Al2TeSe2 [I41md] by AFQMC on cohesion (with the RPA's size correction) -> auxiliary-field QMC cohesive energy E$_{coh}$ 3.86 eV atom⁻¹, proportion of the cohesion energy arising from correlation effects 38 %